First-principles data

elementary step AlH2(CH3)* → AlH2* + CH3* on θ-CuAl2(001) with Al termination / harmonic transition-state theory on optB88-vdW//rev-vdW-DF2 (remark: the same calculation in rev-vdW-DF2 missed its lab check on barriers) / log₁₀ of the forward rate constant k_f (s⁻¹) at 200 °C 6.1 / log₁₀ of the forward rate constant k_f (s⁻¹) at 300 °C 7.1 / log₁₀ of the forward rate constant k_f (s⁻¹) at 400 °C 7.8 / lg(k_rev/s⁻¹) at 300 °C, site-normalised, unit coverages 8.5 / log10 of the reactive uptake coefficient per gas-surface collision at T = 300 °C 0.0
CH3C(O)2CC(CH)O* → CH3C(O)O* + CHC(C)O* on Ru(10-15) / harmonic transition-state theory on rev-vdW-DF2 (remark: this method missed its lab check on barriers) / log₁₀ of the forward rate constant k_f (s⁻¹) at 200 °C 6.1 / log₁₀ of the forward rate constant k_f (s⁻¹) at 300 °C 7.5 / log₁₀ of the forward rate constant k_f (s⁻¹) at 400 °C 8.4 / lg(k_rev/s⁻¹) at 300 °C, site-normalised, unit coverages -3.3